rVV10 predicts that monoclinic Al₅GaAs₃I₃ [Cm, No. 8] (remark: doubtful: the cell and its end members may not have kept one structure) has a formation energy referenced to the Cm phases of Ga₂AsI and Al₂AsI of 0.069 meV/atom.